1. monoclinic Be2N3Nb (#9): r²SCAN calculated least direct gap 2.27 eV
2. monoclinic BiF7Sr (#4): r²SCAN calculated least direct gap 1.80 eV
3. cubic calcium hexafluoroplumbate(IV) (#225): HSE calculated least direct gap 5.99 eV
4. 2H-tungsten(IV) telluride: HSE calculated least direct gap 1.48 eV